Calculated properties

Compound & Space group & Case & Method & Result \\
\hline
HgVS$_{2}$ & #26 & moments aligned ferromagnetically & r²SCAN+D3(BJ) & density of states within about 0.4 eV of the Fermi energy 0.355 states/eV per atom; near-E$_{F}$ spin polarization -55.97 %; highest spin moment of any atom 0.816 Bohr magnetons \\
ordered Hf$_{0.6}$Ti$_{0.4}$O$_{2}$ & #166 & - & hybrid DFT (HSE06) & theoretical lowest direct band-gap energy E$_{dir}$ 3.501 eV \\